First-principles data

optB88-vdW gives ordered CuBr0.5Cl1.5 (#6) a net magnetic moment μ of 0.00 μB per atom.
PBEsol+SOC gives a (0001)-oriented AlFe3 surface (#194) (10.3-Å-thick slab) a net magnetic moment μ of 1.73 μB per atom.
PBEsol+SOC predicts that a (110)-oriented FeMnPtTi surface (#216) (4.2-Å-thick slab) (remark: doubtful) has a net magnetic moment μ of 0.70 μB per atom.
r2SCAN+rVV10 gives CuFe2Ni3 (#123) a net magnetic moment μ of 1.25 μB per atom.